* Zn4SeS3 (P-43m), W on Zn's site, an ordered alloy: DD-RSH-CAM shortest W–S bond length, q = 0 2.38 Å, off-centre displacement of the W atom at charge 0 0.40 Å, shortest W–S bond length, q = -1 2.43 Å, off-centre displacement of the W atom at charge -1 0.45 Å, shortest W–S bond length, q = -2 2.42 Å, off-centre displacement of the W atom at charge -2 0.45 Å